DFT results

F7 Pb1 Y1 (P21), reaction: cathode_Li by the RPA on a reaction (on r2SCAN's orbitals, with some energies from r2SCAN) (remark: from its rivals) -> RPA-calculated mean Li half-cell voltage on discharge to 1.5 V 3.95 V
Al3 F17 Sn2 (Cm) by the RPA on a reaction (on r2SCAN's orbitals, with some energies from r2SCAN) (remark: from its rivals and with the correction of another form of a product) -> RPA-calculated mean Li half-cell voltage on discharge to 1.5 V 3.26 V
Cl1 O4 P1 Sn1 (C2/c), reaction: cathode_Li by the RPA on a reaction (on r2SCAN's orbitals, with some energies from r2SCAN) (remark: from its rivals) -> RPA-calculated mean Li half-cell voltage on discharge to 1.5 V 2.79 V
Cl1 O4 P1 Sn2 (Ama2), reaction: cathode_Li by the RPA on a reaction (on r2SCAN's orbitals) -> RPA-calculated mean Li half-cell voltage on discharge to 1.5 V 2.60 V
Bi1 Ca1 Cl1 O4 Si1 (P2/c), reaction: cathode_Li by the RPA on a reaction (on r2SCAN's orbitals, with some energies from r2SCAN+rVV10) (remark: from its rivals) -> RPA-calculated mean Li half-cell voltage on discharge to 1.5 V 2.37 V